According to r2SCAN with spin-orbit coupling, Cs4Sn3Br12 (R-3m, No. 166) (temperature: 300, doping: 20) has a conductivity effective mass at an electron concentration of 10²⁰ cm⁻³ and 300 K of 0.61 m_e, a maximum n-type power factor at 300 K (τ = 10 fs) of 7.6 μW/(cm K²), a doping-optimised n-type power factor along the most favourable axis at 300 K for a 10 fs scattering time of 11.3 μW/(cm K²), a p-type conductivity mass at 300 K and a doping level of 10²⁰ cm⁻³ of 0.76 m_e, a maximum p-type power factor at 300 K (τ = 10 fs) of 19.8 μW/(cm K²) and a maximum p-type power factor along the best axis at 300 K (τ = 10 fs) of 21.4 μW/(cm K²).
At the r2SCAN level, Pb3MnS4 (P4/nmm, No. 129) shows a calculated E_gap of 0.29 eV.